Calculated properties

Calculations on interstitial H in Nb3TeBrCl6 (space group P3m1) with r2SCAN+rVV10, against HSE06's band edges yield a min(E_T − E_V, E_C − E_T) for the deepest defect level of 0.62 eV, a donor depth below E_c of 0.95 eV and an acceptor ionization energy of 1.44 eV.